DFT results

Formula, System, Method, Remark, Result
"beryllium-doped c-BN (F-43m) (Be on 1.56% of B sites, 1.3×10²¹ Be atoms per cm³)", "periodic array of neutral dopants, at the undoped r2SCAN lattice, no spin-orbit coupling", LAK on r2SCAN geometries, the same calculation in HSE06 missed its lab check, optical effective mass (undoped host with as many holes in rigid bands) 0.695 m_e; unscreened plasma energy (undoped host with as many holes in rigid bands) 1.62 eV
crystalline InAlP₂ (P-4m2) with 6.8×10²⁰ cm⁻³ of Mg impurities at 6.25% In-site occupancy, "ordered alloy, periodic array of neutral dopants, at the undoped r2SCAN lattice, no spin-orbit coupling", TASK on r2SCAN geometries, the same calculation in HSE06 missed its lab check, optical effective mass (undoped host with as many holes in jellium) 0.651 m_e; unscreened plasma energy (undoped host with as many holes in jellium) 1.20 eV
crystalline Si₃Ge (P-4m2) with 3.8×10²⁰ cm⁻³ of Tl impurities at 3.12% Ge-site occupancy, "ordered alloy, periodic array of neutral dopants, at the undoped r2SCAN lattice, no spin-orbit coupling", TASK on r2SCAN geometries, the same calculation in HSE06 missed its lab check, optical effective mass (undoped host with as many holes in rigid bands) 0.295 m_e; unscreened plasma energy (undoped host with as many holes in rigid bands) 1.33 eV
BAs (F-43m) with Mg on 1.56% of the B sites (5.7×10²⁰ cm⁻³), "periodic array of neutral dopants, at the undoped r2SCAN lattice, no spin-orbit coupling", r2SCAN meta-GGA, the same calculation in HSE06 missed its lab check, optical effective mass (undoped host with as many holes in rigid bands) 0.327 m_e; unscreened plasma energy (undoped host with as many holes in rigid bands) 1.55 eV
"Cl-doped 2H-WSe₂ (P63/mmc, 6.25% of Se sites substituted, 2.0×10²¹ cm⁻³)", "bulk layered crystal, periodic array of neutral dopants, at the undoped r2SCAN+rVV10 lattice, no spin-orbit coupling", r2SCAN on r2SCAN+rVV10 geometries, the same calculation in HSE06 missed its lab check; the sampled k-points may miss some valleys, optical effective mass (undoped host with as many electrons in jellium) 0.633 m_e; unscreened plasma energy (undoped host with as many electrons in jellium) 2.10 eV
"C-doped AlP (F-43m, 3.8×10²⁰ cm⁻³, 1.56% of P sites substituted)", "periodic array of neutral dopants, at the undoped r2SCAN lattice, no spin-orbit coupling", LAK on r2SCAN geometries, the same calculation in HSE06 missed its lab check, optical effective mass (undoped host with as many holes in rigid bands) 0.660 m_e; unscreened plasma energy (undoped host with as many holes in rigid bands) 0.891 eV
"C-doped AlP (F-43m, 7.6×10²⁰ cm⁻³, 3.12% of P sites substituted)", "periodic array of neutral dopants, at the undoped r2SCAN lattice, no spin-orbit coupling", LAK on r2SCAN geometries, the same calculation in HSE06 missed its lab check, optical effective mass (undoped host with as many holes in rigid bands) 0.671 m_e; unscreened plasma energy (undoped host with as many holes in rigid bands) 1.25 eV
anatase TiO₂ (I41/amd) doped with Ta on 3.12% of the Ti sites (9.1×10²⁰ cm⁻³), "periodic array of neutral dopants, at the undoped r2SCAN lattice, no spin-orbit coupling", LAK on r2SCAN geometries, the same calculation in HSE06 missed its lab check, optical effective mass (undoped host with as many electrons in rigid bands) 0.905 m_e; unscreened plasma energy (undoped host with as many electrons in rigid bands) 1.18 eV